Calculated properties

## K₂CsCl₃ (C2/m, #12)
DFT (LDA) results
remark: doubtful
m_h* (harmonic average over directions): 1.394 m_e

## SnGe₂Se₂Te (P3m1, #156)
DFT-PBE results
remark: doubtful
m_h* (harmonic average over directions): 0.237 m_e

## ordered In₀.₅AlGa₀.₅O₃ (R3, #146)
DFT-PBE results
remark: doubtful
m_h* (harmonic average over directions): 1.706 m_e

## ordered SnS₀.₅Se₁.₅ (C2/m, #12)
rSCAN results
m_h* (harmonic average over directions): 0.614 m_e

## ordered HfSe₁.₅S₀.₅ (P3̄m1, #164)
LAK results
m_h* (harmonic average over directions): 0.482 m_e

## BaSrZrTiO6 (F-43m)
DFT-r2SCAN results
m_h* (harmonic average over directions): 1.242 m_e
G_H: 104.8 GPa
Hill-averaged Young's modulus: 262.1 GPa
ω_max(Γ) of the simulation cell: 814.1 cm⁻¹
VRH Poisson's ratio: 0.250
polycrystalline longitudinal sound velocity: 7.427 km/s

## ordered GaAl₀.₅In₀.₅O₃ (R3, #146)
DFT-PBEsol results
remark: doubtful
m_h* (harmonic average over directions): 1.504 m_e

## ordered MoS₀.₅Se₁.₅ (P2₁/m, #11)
GLLB-SC results
m_h* (harmonic average over directions): 0.927 m_e

## MoSeTe (P6₃mc, #186)
LDA (VWN) results
m_h* (harmonic average over directions): 1.178 m_e

## ordered CdAl₁.₅Ga₀.₅S₄ (C2, #5)
DFT-r2SCAN results
remark: doubtful
m_h* (harmonic average over directions): 1.220 m_e

## ordered ZnSn₀.₂₅Ge₀.₂₅Si₀.₅N₂ (P1, #1)
DFT-PBE results
remark: doubtful
m_h* (harmonic average over directions): 1.035 m_e

## GaAlS₃ (R3c, #161)
PW91 results
m_h* (harmonic average over directions): 0.635 m_e

## Li₂NaN₃C₃O₃ (Cm, #8)
DFT-PBE results
remark: doubtful
m_h* (harmonic average over directions): 2.496 m_e

## YSbO₄ (P2/c, #13)
PW91 results
m_h* (harmonic average over directions): 2.659 m_e

## ordered Na₀.₇₅Li₀.₂₅H (Pm3̄m, #221)
DFT (LDA) results
m_h* (harmonic average over directions): 0.938 m_e

## ZrAl₂O₅ (Cmcm, #63)
AM05+U results
m_h* (harmonic average over directions): 1.159 m_e